Rb4Y3ScS8 in R-3m by r2SCAN+rVV10 => mean Bader effective charge Q_B of Rb 0.80 e, mean Bader effective charge Q_B of Y 2.03 e, mean Bader effective charge Q_B of Sc 1.91 e, mean Bader effective charge Q_B of S -1.40 e